DFT results

| Crystal | Symmetry | Method | D(E) averaged from about 0.4 eV below to about 0.4 eV above E_F [states/eV per atom] |
|---|---|---|---|
| La2Ni4PtSb3 | No. 21 | DFT-r2SCAN | 0.713 |